Computed values

When GeS2-II (start: r²SCAN) is calculated with GW (G₀W₀@r2SCAN), the calculated band gap is 4.09 eV. Experiment gives GeS2 (amorphous) an optical gap of 3.07 eV.
We ran r2SCAN+rVV10 on SrPtN [P4_2/mmc, tetragonal] and found that its energy of formation is -0.84 eV per atom.
We ran r2SCAN+U on Ac2CoInO6 [R-3] and found that its calculated least direct gap is 2.43 eV.
When rock-salt LuBi [Fm-3m] is calculated with r2SCAN, the density is 10.69 g/cm³, the energy above competing phases is -310 meV/atom, the cohesive energy is 4.22 eV/atom and the states at Fermi level is 0.11 per eV per atom.
We ran r2SCAN+rVV10 on Zr3Rh2IrBi3 [P3m1, trigonal] and found that its density is 10.98 g/cm³, its energy above competing phases is 0 meV/atom and its cohesive energy is 5.80 eV/atom.
When NaInS2 [Pmc2_1, orthorhombic] is calculated with r2SCAN, the density is 3.12 g/cm³ and the cohesive energy is 3.41 eV/atom.
When NaMnZnGe2 [P4/nmm, tetragonal] is calculated with r2SCAN, the density is 5.07 g/cm³, the energy above competing phases is 61 meV/atom, the cohesive energy is 2.81 eV/atom and the states at Fermi level is 0.34 per eV per atom.
When MnVTe2 [P-3m1, trigonal] is calculated with r2SCAN+rVV10, the largest atomic moment is 4.37 μB, the magnetisation is 0.00 T and the lead of parallel spins over the best other order is -111 meV per magnetic atom. As measured, Mn0.5V0.5Te (alloy, NiAs type, P63/mmc) has an ordered moment of 4.8 μB (for Mn, saturation moment per Mn ion, neutron diffraction).
When perovskite KZnF3 is calculated with the Bethe-Salpeter equation (on r2SCAN's bands), the binding energy of the lowest singlet exciton by the Bethe-Salpeter equation is 1.859 eV, the separation of the lowest singlet from the first that isn't dark is 215 meV and the height of the lowest singlet exciton above the lowest triplet is 630.5 meV.
When PtCuIn3Sn [Pmm2, orthorhombic] (wavelength: 800, thickness: 10) is calculated with PBEsol, for the best-conducting or the mean polarisation, the energy of the lowest plasmon for the best-conducting or the mean polarisation is 12.64 eV.
We ran PBEsol on PdBi [P6_3/mmc, hexagonal] and found that its phonon-limited resistivity at 300 K along the best direction is 10.47 μΩ cm, its ratio of the highest to the lowest resistivity by direction is 1.29, its phonon-limited resistivity at 77 K by Ziman's formula is 2.46 μΩ cm, its rise of the phonon-limited resistivity with temperature at 300 K is 0.34 % per K, its Drude lifetime of the electrons at 300 K is 8.8 fs and its plasma energy in PBEsol is 7.02 eV.
We ran HSE06 on Li8Ta2O5F4 [P2/m, monoclinic] and found that its calculated band gap is 2.92 eV.
We ran r2SCAN+rVV10 on LaBrCl2 [P2_1/m, monoclinic] and found that its net moment is 0.00 μB per atom.
When PbBr2 [Pnnm] is calculated with HSE06, the calculated band gap is 3.30 eV. In experiments on PbBr2 (Pnma), the band gap is 4.23 eV (from exciton spectrum).
We ran r2SCAN on YCdSn [I4/mmm, tetragonal] and found that its density is 6.98 g/cm³, its cohesive energy is 3.42 eV/atom and its states at Fermi level is 0.274 per eV per atom.
When Tl4BSe3Br [R3m, rhombohedral] is calculated with r2SCAN, the net moment is 0.00 μB per atom.
When NaLaTa2O7 [I-4m2, tetragonal] is calculated with r2SCAN, the electronic permittivity is 3.76, the lowest optical vibration at Γ is 67 cm⁻¹, the highest vibration at Γ, with the longitudinal shift is 935 cm⁻¹ and the mean frequency of the polar vibrations is 89 cm⁻¹.
We ran r2SCAN on Ti2CO [R-3m, rhombohedral] and found that its share of sunlight that a flat surface absorbs is 39 %, its plasmonic quality −ε1/ε2 at 633 nm is 0.11, its reflectance at 633 nm is 58 %, its transmittance of daylight through a film 10 nm thick is 41 %, its contrast of the reflectance between polarisations at 633 nm is 10 points and its ratio of the second-greatest to the greatest of the three principal plasma energies is 1.
When CsHf2O3(OH)3 [R3, rhombohedral] is calculated with r2SCAN, the energy of formation is -2.48 eV per atom.
When Li7AuN2 [Cmmm, orthorhombic] is calculated with r2SCAN+rVV10, the density is 3.60 g/cm³, the energy above competing phases is 25 meV/atom and the cohesive energy is 2.92 eV/atom.
When Al2CO [Pmc2_1, orthorhombic] is calculated with r2SCAN (remark: or more), the hole mass in the heaviest direction is 50 mₑ.
We ran r2SCAN on CsDySiS4 [P2_12_12_1, orthorhombic] and found that its energy of formation is -1.68 eV per atom.
We ran HSE06 on CdCl [Immm, orthorhombic] and found that its calculated band gap is 2.60 eV.
We ran vdW-DF-cx on Sn4Sb2Se [R-3m] and found that its density is 6.67 g/cm³, its energy above competing phases is 19 meV/atom and its states at Fermi level is 0.21 per eV per atom.
We ran r2SCAN on Re2Ga [P6_3/mmc, hexagonal] and found that its density is 16.72 g/cm³, its energy above competing phases is -24 meV/atom, its cohesive energy is 6.06 eV/atom and its states at Fermi level is 0.49 per eV per atom.
When K2Se3 [Cmc21] is calculated with r2SCAN+rVV10, the density is 3.51 g/cm³, the energy above competing phases is -40 meV/atom and the cohesive energy is 2.95 eV/atom. When it is measured, the density is 3.31 g/cm³ (directly measured, not X-ray density).
We ran r2SCAN on CsAlSi [P4/nmm, tetragonal] and found that its net moment is 0.00 μB per atom.
When Cs3SbSe4 [P21/m] is calculated with a learned potential, harmonic, on a structure that the potential relaxed and DFT didn't, the lowest optical phonon at Γ (negative if imaginary) by a learned potential is 23 cm⁻¹, the highest phonon at Γ without the LO shift by a learned potential is 278 cm⁻¹, the lowest phonon among the waves that double the cell (negative if imaginary) by a learned potential is -8 cm⁻¹, the most imaginary phonon (negative, or 0 if there is none) by a learned potential is -8 cm⁻¹ and the top of the phonon spectrum by a learned potential is 282 cm⁻¹.
When CaBiO2Br [Cmcm, orthorhombic] is calculated with HSE06, the calculated least direct gap is 4.69 eV, the density is 6.00 g/cm³ and the energy above competing phases is 12 meV/atom.
When RbAl(SO3)(OH)2 [Ama2, orthorhombic] is calculated with r2SCAN, the volume is 12.4 Å³ per atom.
We ran r2SCAN on CaTc2P2 [I4/mmm, tetragonal] and found that its energy of formation is -0.86 eV per atom.
We ran r2SCAN, for one domain at 0 K on CsV3O6(TeO3)2 [P6_3, hexagonal] and found that its size of the longitudinal piezoelectric coefficient d along c is 0.2 pC/N.